DFT results

At the PBEsol+D3(BJ) level, Sb₂Se₃ (Pnma, orthorhombic) shows a harmonic mean of the directional hole effective masses of 0.413 mₑ.

According to PBE+U, SrLaNiO₄ (Cmcm, orthorhombic) has a cell length a of 5.444 Å, a lattice parameter b of 12.52 Å and a c-axis length of 5.475 Å.

According to PBEsol+D3(BJ), ordered CdI₁.₅Cl₀.₅ (R3̄m, rhombohedral) (remark: doubtful: it includes the strain energy of another functional's geometry) has an enthalpy of formation of -0.97 eV/atom.

According to HSE06@PBE, WS₂ (P6₃/mmc, hexagonal) has a calculated electronic band gap of 1.34 eV. Experimentally, WS2 (P63/mmc) has a band gap of 1.35 eV (2H, bulk).

According to LAK, NiCu2Al (R-3m) has an enthalpy of formation of 0.02 eV/atom.

At the PBEsol level, Zr₂AgC (P6₃/mmc, hexagonal) shows an atomic volume of 16.8 Å^3/atom.

According to PBEsol, RuCoNiGe₆ (P3m1, trigonal) (in the unit cell of RuCoNiSi₆) has an average distance from each atom to its closest neighbor of 2.316 Å and an average distance from the Ge site to its first coordination shell of 2.537 Å.

At the PBE level, a nanosheet of NbTe₂ (-1.2% equibiaxial in-plane strain) shows an average distance from each atom to its closest neighbor of 2.813 Å, an out-of-plane distance between the outermost atoms of 3.722 Å, a shortest Nb–neighbor distance in the first coordination shell of 2.813 Å and a distance from Nb to its farthest first-shell neighbor of 2.813 Å.